Calculated properties

compound; case; theory; remark; result
dried a-SiO₂ slab with a free OH coverage of 1.4 nm⁻² and strained Si exposed at the surface; "surface O atom (bonded to Si, and to Zr of the adsorbate; 0.6 Å below the adsorbate-free surface's top heavy atom) beside reacted Zr(NEtMe)4 (split into C9H24N3Zr (on O and Si) and C3H8N (on Si)), coverage 0.69 per nm²"; r2SCAN+rVV10; "one small patch, and a learned potential made the glass; the surface is metastable, as it has a lower form; other products may be lower"; "O–Si bond length 1.59 Å; surface–adsorbate O–Zr bond length 2.08 Å"
Si(100)-(2×1) slab with one OH at the same end of every dimer in a row and one H at the opposite end; "surface O atom (bonded to Si, and to Zr of the adsorbate; level with the adsorbate-free surface's top heavy atom) beside reacted Zr(NMe2)4 (turned into C8H25N4Zr (with H from the slab, on O)), coverage 0.85 per nm²"; r2SCAN+rVV10; other products may be lower; "O–Si bond length 1.63 Å; surface–adsorbate O–Zr bond length 1.99 Å"
Si0.5Ge0.5(100), with OH on each dimer's Si and H on its Ge, on alternate sides of the row; "surface O atom (bonded to Si, and to Hf of the adsorbate; level with the adsorbate-free surface's top heavy atom) beside the adsorbed product of the step O-H* + HfCl4 → O-HfCl3* + HCl, coverage 0.82 per nm²"; r2SCAN+rVV10; "one random arrangement of the alloy; the product may have lower forms"; "O–Si bond length 1.67 Å; surface–adsorbate O–Hf bond length 1.88 Å"
β-trisilicon tetranitride; Hf dopant on a Si site adjacent to an O dopant on a N site (HfSi–ON), charge -3, C1 but nearly Cs symmetry; HSE06 at r2SCAN's lattice; -; O–Si bond length at the defect 1.629 Å
bare NiSi(010), in the setting Pnma, whose b is the shortest axis; O atom (bonded to 2 Si of the surface) of reacted N2O (split into N2 (on Ni) and O (on Si)), coverage 0.89 per nm²; r2SCAN+rVV10; "the thin slab distorts; the surface is metastable, as it has a lower form; other products may be lower"; "d(O–Si_surf) 1.70 Å; vertical distance above the highest heavy atom of the adsorbate-free surface 1.0 Å"